First-principles data

Formula, System, Method, Remark, Quadrupole coupling C_Q of ²H [MHz], Field-gradient asymmetry η
Ga2O3 in the amorphous phase, "H atom (neighbours Ga at 1.67 Å (which has 4 O), Ga at 1.80 Å (4 O); nearest O at 2.33 and 2.37 Å) at an O vacancy holding two H (charge 0; as two H on metals; the missing O was bonded to 4 Ga; nearest metals Ga at 1.8 Å, Ga at 2.1 Å, Ga at 2.2 Å, Ga at 2.3 Å and Ga at 3.2 Å)", LAK on r2SCAN geometries, "such values missed their lab check, which had only other elements; a learned potential made the glass; the sign means little, as η is near 1", 0.052, 0.90
low-density non-crystalline InGaZnO4 (mass density 4.75 g/cm³), "H atom (neighbours Zn at 1.84 Å (which has 3 O), In at 1.94 Å (5 O), Zn at 1.97 Å (3 O); nearest O at 2.73 and 2.74 Å) at an O vacancy holding two H (charge +2; as one H on metal and a hydroxyl; the missing O was bonded to 1 In and 3 Zn; nearest metals Zn at 1.9 Å, In at 1.9 Å, Zn at 2.0 Å, Zn at 3.1 Å and Zn at 3.2 Å)", r2SCAN, "such values missed their lab check, which had only other elements; a learned potential made the glass; the sign means little, as η is near 1", 0.038, 0.98
"amorphous mixed oxide of indium, gallium and zinc in the atomic proportions 2:1:1", "H atom (neighbours In at 1.83 Å (which has 4 O), In at 2.09 Å (5 O); nearest O at 2.90 and 2.97 Å) at an O vacancy holding one H (charge +1; as H on metal; the missing O was bonded to 2 In and 1 Ga; nearest metals In at 2.1 Å, In at 2.1 Å, Ga at 2.8 Å, Zn at 3.7 Å and Ga at 3.9 Å)", LAK on r2SCAN geometries, "such values missed their lab check, which had only other elements; a learned potential made the glass; includes a lasting rearrangement of the glass", 0.056, 0.21
"amorphous mixed oxide of indium, gallium and zinc in the atomic proportions 1:3:2", "H atom (neighbours Ga at 1.72 Å (which has 3 O), Ga at 1.74 Å (3 O); nearest O at 2.66 and 2.68 Å) at an O vacancy holding one H (charge +1; as H on metal; the missing O was bonded to 1 In and 2 Ga; nearest metals Ga at 1.9 Å, Ga at 1.9 Å, In at 2.7 Å, Zn at 3.4 Å and In at 3.5 Å)", HSE06 on r2SCAN geometries, "such values missed their lab check, which had only other elements; a learned potential made the glass", 0.073, 0.27
"amorphous mixed oxide of indium, gallium and zinc in the atomic proportions 3:1:2", "H atom (of a hydroxyl; nearest O at 0.977 and 1.90 Å; its O has Zn at 2.05 Å (which has 4 O), In at 2.39 Å (4 O), In at 2.64 Å (6 O)) at interstitial H (charge -1; as a hydroxyl; nearest metals Zn at 2.3 Å, Zn at 2.5 Å, In at 2.6 Å, In at 2.6 Å and In at 2.9 Å)", LAK on r2SCAN geometries, "such values missed their lab check, which had only other elements; a learned potential made the glass; it may ionize in a larger cell; metals trap two of the electrons, and in HSE06 such forms are almost never as stable as charge +1", 0.258, 0.06
"amorphous mixed oxide of indium, gallium and zinc in the atomic proportions 1:1:2", "H atom (neighbours Ga at 1.56 Å (which has 3 O), Zn at 1.93 Å (4 O); nearest O at 2.23 and 2.34 Å) at interstitial H (charge -1; as H on metal; nearest metals Ga at 1.6 Å, Zn at 1.9 Å, Zn at 2.3 Å, In at 3.0 Å and Zn at 3.2 Å)", LAK on r2SCAN geometries, "such values missed their lab check, which had only other elements; a learned potential made the glass; usually not the lowest form at this charge; includes a lasting rearrangement of the glass", 0.088, 0.06
a-InZnO (In:Zn = 1:1), "H atom (of a hydroxyl; nearest O at 0.977 and 2.25 Å; its O has Zn at 2.05 Å (which has 4 O), In at 2.11 Å (4 O)) at an O vacancy holding two H (charge +2; as one H on metal and a hydroxyl; the missing O was bonded to 4 In; nearest metals In at 1.9 Å, In at 2.2 Å, In at 2.3 Å, In at 2.3 Å and Zn at 3.5 Å)", r2SCAN, "such values missed their lab check, which had only other elements; a learned potential made the glass", 0.264, 0.04
In2O3 in the amorphous phase, "H atom (of a hydroxyl; nearest O at 0.970 and 2.40 Å; its O has In at 2.18 Å (which has 6 O), In at 2.18 Å (5 O), In at 2.57 Å (6 O)) at interstitial H (charge +1; as a hydroxyl; nearest metals In at 2.6 Å, In at 2.6 Å, In at 2.8 Å, In at 2.8 Å and In at 3.5 Å)", r2SCAN, "such values missed their lab check, which had only other elements; a learned potential made the glass", 0.292, 0.05